DFT results

We ran HSE06 ΔSCF on r²SCAN geometries on the O atom (of those within 4 Å) whose 1s level changes most at an O vacancy holding one H (charge -1; with two electrons trapped on metals) in a-InGaZnO4 at a low density of 4.75 g/cm³ (remark: not checked against measurements; a learned potential made the glass; most sites may ionize in a larger cell; some sites aren't minima in HSE06; some sites include a lasting rearrangement of the glass; most sites are probably less stable than at charge +1) and found that its site-to-site variation (1σ) in the O 1s core-level shift across 26 sites is 0.42 eV.

When a Cl atom (in Cl4Nb; bonded to Nb, and to Al of the surface; one of 2 alike) of reacted NbCl5 (split into Cl4Nb (on Al and O) and Cl (on Al)) on bare α-Al2O3(0001) (coverage 0.73 per nm²) is calculated with HSE06 ΔSCF on r²SCAN+rVV10 geometries (remark: not checked against measurements; other products may be lower), the Cl 2p3/2 BE shift from the 5-atom average of Cl bonded to Nb in gas-phase NbCl5 is -1.34 eV.

We ran DFT (r2SCAN) on the oxygen vacancy next to nitrogen substituting for oxygen (VO–NO) in rhombohedral perovskite LaAlO3 (charge state +1) (remark: such values missed their lab check, which had only other elements) and found that its initial-state shift in La 3d core-electron binding energy (ΔCEBE) from its perfect-crystal value, for a single atom 3.6 Å from the defect center is 0.06 eV.

We ran rev-vdW-DF2 on the reaction Hf(NH)F2* → Hf(NH)F* + F* on Hf/N-terminated HfN(100) (remark: this method missed its lab check) and found that its activation barrier relative to the adsorbed reactant is 0.91 eV.

We ran DFT (r2SCAN) on interstitial hydrogen next to chlorine substituting for tellurium (H_i–Cl_Te) in cubic ZnTe (charge 0, C2v symmetry, local vibrational mode: the 4th highest of 4) and found that its harm. freq. is 222 1/cm and its harmonic frequency for ³⁷Cl substituted for ³⁵Cl on the defect Cl is 218 1/cm.

When silicon substituting for boron next to beryllium substituting for boron (SiB–BeB) in hexagonal BN (at the measured lattice, charge -1, spin 1/2, about C1 symmetry, nucleus: N with 1 B at 1.40 Å, 1 Be at 1.57 Å and 1 Si at 1.66 Å, 1.66 Å from the atom with the most spin) is calculated with hybrid DFT (HSE06) (remark: this charge is never the stable one), the ¹⁴N HFC principal value Aii (lowest in magnitude) is 6.40 MHz, the intermediate-magnitude principal value of the ¹⁴N hyperfine tensor is 6.82 MHz, the A(¹⁴N) principal value (largest in magnitude) is 22.7 MHz and the core-polarization contribution to the ¹⁴N isotropic hyperfine coupling constant is -5.01 MHz.

When O on Ge's site in diamond-cubic Ge (space group Fd-3m) (neutral, O relaxed off the site) is calculated with r²SCAN + T-matrix (remark: not checked against measurements; rough, as an atom is too loosely held to be harmonic; sensitive to a small gap between the defect's levels), the lowest resonant phonon-scattering frequency, sharp or broad, from the scattering phase shifts is 1.5 THz.

When H bound to the N vacancy in hexagonal N6 Ta5 (space group P63/mcm, no. 193) is calculated with r²SCAN+rVV10 on rescaled r²SCAN geometries (remark: not checked against measurements; the real crystal is probably full of vacancies, unlike this ideal one), the log10 of the vacancy-to-host-atom ratio at which half of the hydrogen is trapped at 100 °C is -17.6, the log10 of the vacancy-to-host-atom ratio at which half of the hydrogen is trapped at 400 °C is -10.0 and the log10 of the vacancy-to-host-atom ratio at which half of the hydrogen is trapped at 800 °C is -6.5.

We ran r²SCAN with a full core hole on an O atom (neighbours Ga at 1.91 Å (which has 5 O), In at 2.07 Å (5 O), In at 2.25 Å (6 O)) in amorphous In-Ga-Zn oxide (In:Ga:Zn = 10:1:1) (defect-free, quenched sample 6, 1 eV broadening, energy scale calibrated to ZnO's measured peak) (remark: such values missed their lab check; a learned potential made the glass) and found that its oxygen K-edge photoabsorption onset (defined by σ reaching 0.25 Mb) is 531.49 eV, its O K-edge XAS intensity-weighted average energy (IWAE, 528–548 eV) is 538.41 eV, its position of the 1st of 3 absorption peaks at the O K edge is 533.3 eV, its O K-edge absorption peak energy (2nd of 3 peaks) is 537.3 eV and its photon energy at the 3rd of 3 O K-edge absorption maxima is 542.1 eV.

When the reaction Ru(EtCp)(dmpd)* → Ru(cyclo[C(CH2CH3)CCHCHCH])(dmpd)* + H* on Ru(10-15) precovered with 5.9 CO per nm² (1.69 nm² cell, dmpd: 2,4-dimethylpentadienyl) is calculated with harmonic transition-state theory on r²SCAN+rVV10//rev-vdW-DF2 (remark: the same calculation in rev-vdW-DF2 missed its lab check on clean surfaces' barriers; the barrier may be too high, as the path starts above the reactants' lowest state; may be too fast, as any rise to the separated fragments isn't counted), the decadic logarithm of the forward rate coefficient in s⁻¹ at 200 °C is -0.8, the decadic logarithm of the forward rate coefficient in s⁻¹ at 300 °C is 1.8 and the decadic logarithm of the forward rate coefficient in s⁻¹ at 400 °C is 3.6.

When a free-standing 0.52 nm thick (010) film of PdSi (space group Pnma) (3 atomic layers, 300 K, current along [001]) is calculated with RPBE on rescaled r²SCAN geometries (remark: not checked against measurements), the width-normalized ballistic conductance is 3.55 G₀/nm, the specific ballistic conductance Gb/A is 0.526 ×10¹⁵ S/m², the ratio of ballistic conductance per cross-sectional area to that of the bulk is 1.19 and the conductivity normalised by its bulk value at the same constant τ is 0.819.

We ran LDA on PBEsol geometries on amorphous solid W72B18N10 (melt-and-quench method) (remark: a learned potential made the glass) and found that its DOS at the Fermi level is 0.51 states/(eV atom).

When nickel substituting for silicon (NiSi) in 4H-SiC (space group P63mc, no. 186) (4H polytype, hexagonal silicon site, q = -2, 2 unpaired spins, without phonon-carrier scattering, defect density 1e20 cm⁻³, orientation-averaged) is calculated with HSE06 (partly with r²SCAN force constants) + T-matrix and Boltzmann transport (remark: the same calculation in r2SCAN missed its lab check on dopants that give free carriers; the defect's scattering is probably a little low; leaves out scattering by the defect's spin or reorientation; from a small supercell, whose images affect the defect strongly), the κL reduction at room temperature is 62 % and the 1/κ_defective − 1/κ_pristine at room temperature is 3.4 m K/kW.

We ran HSE06 (relaxed in HSE06) on hydrogen interstitial (H_i) in amorphous Sn-Zn oxide with Sn:Zn = 1:1 (155-atom cell, configuration 1) (remark: a learned potential made the glass; the activation energy is too high, to judge by measurements on In-Ga-Zn oxides) and found that its percolation barrier for migration, referenced to the deepest site, charge +1 is 1.49 eV.

We ran r²SCAN+rVV10 on the reaction NH2* + N2H4 → NHNH2* + NH3 (surface group's replacement) on GaN(10-10) with NH2 on every surface Ga and H on every surface N, one per atom (slab model with a 0.99 nm² lateral cell) (remark: not checked against measurements) and found that its pre-reaction adsorption energy, negative when bound is -0.59 eV, its overall reaction energy, from separated reactants to separated products is -0.02 eV, its reaction energy ΔE, separated reactants → separated products, at the most favorable site found is -0.21 eV, its reaction energy ΔE, separated reactants → adsorbed products (before desorption) is -0.43 eV and its product desorption energy is 0.41 eV.

We ran PBE0-D3(BJ)//ωB97X-D3(BJ) on the gas-phase ligand exchange Pt(acac)2 + AlI3 → Pt(acac)I + Al(acac)I2 (acac: acetylacetonate) (remark: not checked against measurements) and found that its heat of reaction ΔH at 298 K is -55.0 kJ mol⁻¹.